DFT results

beta-CaB<sub>2</sub>H<sub>8</sub> in P4<sub>2</sub>/m, strontium substituting for calcium (Sr<sub>Ca</sub>), site fraction 1/4 / PBEsol / substitution energy -0.24 eV
Y<sub>3</sub>PtZn<sub>3</sub>Si<sub>2</sub>, (10-10)-cut slab, thickness t ≈ 12 Å (ordered-cell indices), La substitution at the outermost Y sites / AM05 / density of states within about 0.2 eV of the Fermi level 0.519 states/eV per atom
Sc<sub>2</sub>MnCo<sub>2</sub>Al in C2/m / mBEEF / calculated band gap 0.00 eV
YRh2GaSi in P4/nmm, (100) surface, 4.1 Å film / HISS (remark: doubtful: it includes the strain energy of another functional's geometry) / surface energy 1.64 J/m²